We ran GGA-PBEsol on FrHBr2 in C2/m and found that its formation energy is -1.01 eV atom⁻¹. We ran HSE06 hybrid DFT on ilmenite-type ZnGeO3 in R-3 and found that its computed band-gap energy is 4.43 eV. We ran r2SCAN meta-GGA on PdBe4Zn in R3m and found that its formation energy is -0.19 eV atom⁻¹. We ran G0W0@r2SCAN on CNOF5 in P1 and found that its computed smallest vertical QP gap minus fundamental QP gap (G₀W₀ without e–h interaction) is 0.00 eV. When SrZn2Si2 in I4/mmm is calculated with phonons alone in r2SCAN, at 300 K, the r2SCAN electron mean free path at 300 K is 11.8 nm. We ran r2SCAN meta-GGA on Sc2TlC in R-3m and found that its ρ(300 K) for 8 nm × 8 nm wire from r2SCAN is 24.1 μΩ·cm. When I2O5 in P21/c is calculated with r2SCAN+D4, the ε_s is 30.3. When NaZr2N3 in Immm is calculated with GGA-PBEsol, the ρ is 5.67 g cm⁻³.